1. Ge dangling bond bonded to two Si atoms and one Ge atom near the interface between SiO$_{2}$ and fully relaxed Si$_{0.25}$Ge$_{0.75}$(001), 0.9 Å into the Si0.25Ge0.75 from interface 1, total charge 0, reaction: Ge-H → H in one of that atom's back bonds: HSE06 + transition-state theory with a kT/h prefactor (remark: one path at one site in one model; this method missed its lab check) log10 of the zero-point-corrected forward rate per second (at 125 °C) -7.3, log10 of the zero-point-corrected forward rate per second (at 400 °C) 1.2
2. amorphous In-Ga-Zn-O (In:Ga:Zn = 2:1:3), O atom (bonded to 2 In and 2 Zn; 3.66 Å from the defect) at an O vacancy (charge +2; the missing O was bonded to 3 In and 1 Ga; nearest metals In at 2.2 Å, In at 2.3 Å, In at 2.5 Å, Ga at 2.6 Å and Ga at 3.1 Å): r2SCAN (remark: such values missed their lab check; a learned potential made the glass; the sign means little, as η is near 1) quadrupole coupling C_Q of ¹⁷O 2.95 MHz, field-gradient asymmetry η 0.97
3. ScAl (Pm-3m), free-standing 1.43 nm thick (110) film, 6 atomic layers: PBEsol on rescaled r2SCAN geometries (remark: not checked against measurements) excess energy over the bulk crystal (0 K) 0.236 eV/atom, excess energy per nominal surface area (0 K) 1.44 J/m²
4. aqueous [Co(C2H3O2)2(H2O)4]⁺, octahedral, singlet, ligand bound by 2 carboxyl O; ligand, in any protonation state: acetate: ωB97M-V/SMD//B3LYP-D4 with 12 explicit outer waters total intrinsic atomic orbital charge on the outer waters 0.39 e
5. monoclinic HfO$_{2}$, vacancy–scandium complex (VO–ScHf), on O bonded to 3 Hf at 2.08 Å on average, magnetization 1 μB per cell at charge +2 and 0 μB per cell at charge +1: HISS (remark: such values missed their lab check) effective phonon energy (charge +2, along the +2/+1 configuration coordinate) 29 meV, relaxation energy (charge +1, from the geometry of charge +2) 1.61 eV, Huang Rhys factor (charge +1, from the geometry of charge +2) 44, effective phonon energy (charge +1, along the +2/+1 configuration coordinate) 33 meV, emission width at 0 K (electron capture at charge +2) 0.60 eV
6. ordered Hf$_{0.5}$Zr$_{0.5}$O$_{2}$ (Pc), hydrogen–tungsten complex (H$_\text{i}$–W$_\text{Hf}$), polar orthorhombic phase, Hf and Zr in alternate (001) planes, charge -2, spin 1/2, about C1 symmetry, nucleus: W with 1 H at 1.71 Å, 6 O at 2.06 to 2.29 Å and 1 Zr at 2.91 Å, part of the defect and with the most spin: r2SCAN on HSE06 geometries net spin on the atom (in its Voronoi cell) 0.765 electrons
7. monoclinic Hf$_{0.5}$Zr$_{0.5}$O$_{2}$, space group P21/c, with Mg on 6.25% and W on 6.25% of cation sites, σ = 0, single SQS configuration, Hf$_{14}$Zr$_{14}$Mg$_{2}$W$_{2}$O$_{64}$: LDA mean static permittivity (at fixed strain) 19.4, lowest principal static permittivity (at fixed strain) 15.8, middle principal static permittivity (at fixed strain) 20.3, highest principal static permittivity (at fixed strain) 22.0
8. hydroxyl-terminated β-Ga$_{2}$O$_{3}$(010), 5.8 terminal OH and 5.8 bridging OH per nm², reaction OH* + AcOH → OAc* + H2O (surface group's replacement), lateral cell area of 1.37 nm²: r2SCAN+rVV10 Bader charge of the reacting Ga atom at the transition state 2.05 e, Bader charge of the reacting H atom at the transition state 0.65 e
9. Zn$_{2}$SnO$_{4}$ (P$_{4122}$) with 3.12% of the O sites occupied by Cl (1.5×10²¹ cm⁻³), neutral periodic dopants (3 Zn, 1 Sn neighbours), undoped r2SCAN lattice, 1 site symmetry, no spin-orbit: r2SCAN (remark: not checked against measurements) Fermi level above the conduction band edge 1.365 eV
10. carbon-bridged OSG (SiCOH) with bridging CH$_{2}$:O = 1:3 (model Si$_{32}$C$_{16}$O$_{48}$H$_{32}$), reaction Si-O + CH3OH → Si-OCH3 + H-O of one molecule with one Si-O bond, one site chosen for a low-lying TS, d(Si–O) = 1.63 Å, ∠Si–O–Si = 134°, 4 O on the attacked Si, 2 Si on the leaving O: r2SCAN+rVV10 (remark: barely checked against measurements; the glass is a bond-switching model; probably about 0.2 eV too low, to judge by coupled cluster on molecules) transition-state energy (relative to the free gas and the empty glass) 0.78 eV, activation barrier (from the molecule's lowest state beside the bond) 1.37 eV
11. clean Ru(0001) surface, band of the rock of CH3 bonded to C (2 modes per cell) at the reacting site before the step Et* → CH2=CH2* + H* (earlier: Et is adsorbed alone), A$_{cell}$ = 1.0 nm²: r2SCAN+rVV10 (remark: not checked against measurements) infrared intensity (per cell, field normal to the surface) 0.8 km/mol
12. Ga_Hf defect near the interface between amorphous HfO$_{2}$ and the amorphous In$_{3}$GaZn$_{2}$O$_{8}$ beneath it, layer: amorphous HfO$_{2}$, distance from interface 2: 1.2 Å, bonded atoms: 6 O: HSE06 (remark: one site in one model) net spin moment (charge state +1) 0.00 μB, length of the Ga atom's shortest bond, to O (charge state +1) 1.847 Å, intrinsic atomic orbital (IAO) charge of the Ga atom (charge state +1) 1.04 e